Simulation summary

AuCa3Pd2 (Cmmm), neutral point defect Vac_Au, 24 atoms per supercell | HSE06 hybrid DFT | density of states within about 0.4 eV of the Fermi level: 0.306 states/eV per atom
CaAuBi (R-3m), neutral Ca-on-Au antisite, 24-atom cell | r2SCAN meta-GGA | density of states within about 0.4 eV of the Fermi level: 0.251 states/eV per atom
Ni2Se4Zn (I4_1/amd), point defect In_Zn, 1 of 4 replaced | DFT (PBEsol) | density of states within about 0.4 eV of the Fermi level: 0.598 states/eV per atom
Ti2CrPt2CuAl2 (P-4m2), Mg substituting for Ti, 1 in 8 | vdW-DF2 | density of states within about 0.4 eV of the Fermi level: 0.565 states/eV per atom
Pd13Al9 (P-3m1), Au substituting for Pd (site 1 of 4), 1 in 26 | HISS | density of states within about 0.4 eV of the Fermi level: 0.216 states/eV per atom
As2BiLa4Sb (P2/m) | rVV10 (remark: doubtful: the average over energy may be far from the value at the Fermi level itself, and can even change the other way) | density of states within about 0.4 eV of the Fermi level: 0.210 states/eV per atom
NiCu2Al (P4/mmm) | r2SCAN meta-GGA | density of states within about 0.4 eV of the Fermi level: 0.400 states/eV per atom
In2Bi2Te5 (P-3m1), Pb substituting for In, 1 in 8 | r2SCAN+D3(BJ) (remark: doubtful) | density of states within about 0.4 eV of the Fermi level: 0.330 states/eV per atom
GaMg3Zn8 (Cm), neutral point defect Vac_Zn (site 4 of 6), 36 atoms per supercell | r2SCAN meta-GGA | density of states within about 0.4 eV of the Fermi level: 0.279 states/eV per atom
Cr3Si-type Mo3Sn, point defect Lu_Sn, 1 of 8 replaced | HSE12s | density of states within about 0.4 eV of the Fermi level: 0.462 states/eV per atom
AsMo (P3m1) | r2SCAN meta-GGA | density of states within about 0.4 eV of the Fermi level: 0.453 states/eV per atom
CHf2N5Nb4 (P3m1) | vdW-DF | density of states within about 0.4 eV of the Fermi level: 0.322 states/eV per atom
GaMnPd2 (P4/mmm) | r2SCAN meta-GGA | density of states within about 0.4 eV of the Fermi level: 0.444 states/eV per atom | spin polarisation near the Fermi level: -30.72 % | largest spin moment on one atom: 4.239 μB
Ir2PdSi2 (P4/mbm), neutral point defect Vac_Pd, 40 atoms per supercell | r2SCAN meta-GGA | density of states within about 0.4 eV of the Fermi level: 0.305 states/eV per atom
Al2Zn13 (R-3m), neutral point defect Al_i, 30 atoms per supercell | HSE06 hybrid DFT | density of states within about 0.4 eV of the Fermi level: 0.198 states/eV per atom
Ba2CuHgO4 (P4/mmm), neutral point defect Li_i, 32 atoms per supercell | vdW-DF-cx | density of states within about 0.4 eV of the Fermi level: 0.266 states/eV per atom
Ba2CuO3 (Immm), point defect Bi_Cu, 1 of 5 replaced | r2SCAN meta-GGA (remark: doubtful: the average over energy may be far from the value at the Fermi level itself, and can even change the other way) | density of states within about 0.4 eV of the Fermi level: 0.143 states/eV per atom
RuV3Zr2 (P6_3/mmc), point defect Ti_Zr, 1 of 12 replaced | HSEsol | density of states within about 0.4 eV of the Fermi level: 0.679 states/eV per atom
Co2NiPt (P4/mmm), neutral point defect Co_Pt, 32 atoms per supercell | GAM | density of states within about 0.4 eV of the Fermi level: 1.152 states/eV per atom | spin polarisation near the Fermi level: -75.43 % | net spin moment of the cell: 41.27 μB | largest spin moment on one atom: 1.986 μB
As2HfMn (P-3m1), neutral point defect Vac_Hf, 32 atoms per supercell | r2SCAN meta-GGA | density of states within about 0.4 eV of the Fermi level: 0.291 states/eV per atom | spin polarisation near the Fermi level: 21.61 % | net spin moment of the cell: 32.37 μB | largest spin moment on one atom: 4.162 μB
PtZn3 (I4/mmm) | r2SCAN meta-GGA | density of states within about 0.4 eV of the Fermi level: 0.215 states/eV per atom
Hf3Ni2Zn (P4/mmm) | r2SCAN meta-GGA | density of states within about 0.4 eV of the Fermi level: 0.870 states/eV per atom
Ir3Ni4PtSi8 (Pm) | mBEEF | density of states within about 0.4 eV of the Fermi level: 0.239 states/eV per atom
As4Ca2Ni3Ti (C222) | r2SCAN meta-GGA | density of states within about 0.4 eV of the Fermi level: 0.457 states/eV per atom
PPd6S7Y2 (I222), middle pair | HSE06 hybrid DFT | density of states within about 0.4 eV of the Fermi level: 0.214 states/eV per atom
CN7Nb3Ti5 (Cm), point defect Ta_Nb (site 2 of 2), 1 of 6 replaced | r2SCAN+SOC | density of states within about 0.4 eV of the Fermi level: 0.397 states/eV per atom
CdSn3Te4 (P4/mmm) | HSE06 hybrid DFT (remark: doubtful) | density of states within about 0.4 eV of the Fermi level: 0.114 states/eV per atom
CuZn15 (P-6m2) | SOGGA | density of states within about 0.4 eV of the Fermi level: 0.208 states/eV per atom
Al4Pd3Pt9 (Amm2) | DFT (PBEsol) | density of states within about 0.4 eV of the Fermi level: 0.572 states/eV per atom | energy of mixing from Pt3Al and Pd3Al in the P4/mbm structure: -6.241 meV/atom
PdSiTi (P-62m) | r2SCAN+SOC | density of states within about 0.4 eV of the Fermi level: 0.571 states/eV per atom
AlMg3Y3Zn2 (P31m) | DFT-LDA | density of states within about 0.4 eV of the Fermi level: 0.691 states/eV per atom
Co5Fe7NiPd (P4mm), point defect Ru_Co (site 3 of 5), 20% Ru-doped | BLYP | density of states within about 0.4 eV of the Fermi level: 1.020 states/eV per atom | spin polarisation near the Fermi level: -45.90 % | net spin moment of the cell: 24.92 μB | largest spin moment on one atom: 2.734 μB